Computed values

| Formula | Symmetry | Theory | Remark | Undoped Seebeck coefficient at 600 K [uV/K] | Undoped Seebeck coefficient at 900 K [uV/K] |
|---|---|---|---|---|---|
| NbRhGe | F-43m | r2SCAN with spin–orbit coupling | The undoped crystal's own electrons and holes change the coefficient by 10 μV/K or more up to 10¹⁹ per cm³ at 900 K, and the second set's often at heavier doping and lower temperature too. Those values hang on the gap, and on giving electrons and holes the same relaxation time. HSE06 gives these bands a gap of 1.33 eV | -263 | -197 |